Simulation summary

crystal	system	theory	remark	result
gaseous RuH2(PF3)3⁺	doublet, rearranged, cation of: dihydridotris(trifluorophosphine)ruthenium	ωB97X-D3(BJ)	-	closest Ru-H distance 1.827 Å; closest Ru-P distance 2.222 Å
fluorinated β-Ga2O3(010), with 11.6 F per nm²	ligand transfer F* + SnCl4 → Cl* + SnFCl3, which hands Cl to a top Ga atom (originally bonded to 3 F and 2 O), 1.37 nm² cell	ωB97M-V//r²SCAN+rVV10	not checked against measurements; the surface is metastable, as it has a lower form	adsorption energy of the reactant in the initial state, negative when bound -1.34 eV; reaction energy from the separated reactants to the separated products -0.03 eV; reaction energy from the separated reactants to the adsorbed products, before desorption -1.50 eV; desorption energy of the gaseous reaction product 1.47 eV
amorphous Si3N4 with surface densities of 4.3 NH2 and 4.3 NH per nm²	HfCl4 adsorbed on a full inhibitor layer of hexafluoroacetylacetone (enol) (bound by Hhfac + NH2* → C5HO2F6* + NH3; 1.7 per nm²), less one molecule per cell,, surface cell area 1.16 nm², p = 10 Pa	transition-state theory on optB88-vdW//r²SCAN+rVV10	not checked against measurements; one patch of a glass that a learned potential made; the slab has a lower form; with estimated vibrations	lg θ_eq for molecular adsorption at 250 °C, with no reactions considered 0.0
first transition state in the aqueous cleavage of the Si-O bond of Si(OSiH3)2F-OSiH3 (a cluster model of SiO2) by two HF	3 further explicit waters, etchant at 1 mol/L, its parts already together, associative path; at this point: Si-F forms and H transfer	ωB97M-V/SMD//B3LYP-D4	-	Wiberg bond order between the central Si and the leaving O 0.73; IAO-derived charge of the silicon center 1.95 e; IAO atomic charge on the departing O atom -1.00 e; WBI(Si–F, forming) 0.19
OH-terminated amorphous Al2O3 (7.2 OH nm⁻²)	reaction C6H6O3P* + H* → C6H6 + HO3P* at a full inhibitor layer of phenylphosphonic acid (bound by PhPO3H2 + OH* → PC6H6O3* + H2O; 3.6 per nm²), slab cell with a surface area of 1.11 nm²	transition-state theory on HSE06-D3(BJ)//r²SCAN+rVV10	r2SCAN+rVV10 missed its lab check on layers' densities and losses; a higher saddle may lie on the way; one patch of a glass that a learned potential made; the slab has a lower form	Arrhenius E_a of the forward reaction at 250 °C 2.69 eV; log10 of the first-order rate constant of the forward reaction in s⁻¹ at 250 °C -12.7; log10 of the reverse rate constant in s⁻¹ at 250 °C -17.9
polar orthorhombic (Pca21) ZrO2 with Mg on 3.12% of the cation sites and compensating vacancies on 1.56% of the O sites	ε = +1% (biaxial), (001) film, Zr31MgO63 SQS supercell, uniform P reversal, oxygen moving across the cation planes via a Pbcm structure	DFT-LDA	not checked against measurements	switching barrier E_b 126.6 meV per formula unit; E_reversed − E_initial (dopants fixed in place) 0.0 meV per formula unit; spontaneous polarisation along c, taken as half the switched charge 65.9 μC/cm2
solid C12H28GeN2S3 (SMILES CN(C)CC(C)(C)[S][Ge]1([S-])[S]C(C)(C)C[N+]1(C)C)	molecular crystal, sp. gr. P21/c, Z(primitive) = 4	rev-vdW-DF2	this method missed its lab check on differences between like compounds; this functional's sublimation energies depend on the pseudopotentials	energy of sublimation in the static-lattice approximation 139.2 kJ mol⁻¹; molar enthalpy of sublimation at T = 298 K, taken as the electronic sublimation energy minus 2RT 134.3 kJ mol⁻¹; cohesive energy of the crystal relative to unrelaxed molecules 146.9 kJ mol⁻¹; ΔE_intra (crystal conformation → relaxed gas-phase conformation) -7.7 kJ mol⁻¹
4H-silicon carbide	F_i-Cl_C pair, lowest formation energy configuration for each q	HSE06 hybrid DFT	not checked against measurements	relaxation volume for q = +2, E_F at the VBM 17.5 Å^3; Ω_rel for q = +2 with E_F at the conduction-band minimum 18.2 Å^3; biaxial strain coefficient of the formation energy ((001) plane, tensile strain positive) in charge state +2, Fermi energy at the valence-band maximum -531 meV/%; dE_f/dε for uniaxial stress ∥ [100] (ε > 0 in tension, q = +2, E_F = E_VBM, min. over orientations) -229 meV/%; max ∂E_form/∂ε for [100] uniaxial stress, tension positive, maximum taken over orientations, charge state q = +2, ε_F = VBM -171 meV/%